Simulation summary

ωB97X-D3(BJ) gives the gas-phase protolysis Rh(CH3O)F5 + CH3OH → Rh(CH3O)2F4 + HF a Rh-O distance (new bond in the first product) of 1.94 Å, a Rh-O Mayer bond order (new bond in the first product) of 0.68, a Hirshfeld charge on the Rh in the first product of 0.76 e, a H-F distance (new bond in the second product) of 0.93 Å and a H-F Mayer bond order (new bond in the second product) of 0.97.
ωB97X-D3(BJ) predicts that the gas-phase protolysis Rh(EtCp)(chd) + HCOOH → Rh(HCOO)(chd) + EtCpH (EtCpH: 1-ethylcyclopentadiene, chd: 1,3-cyclohexadiene) has a Rh-O distance (new bond in the first product) of 2.15 Å, a Rh-O Mayer bond order (new bond in the first product) of 0.77, a Hirshfeld charge on the Rh in the first product of 0.35 e, a H-C distance (new bond in the second product) of 1.11 Å and a H-C Mayer bond order (new bond in the second product) of 0.92.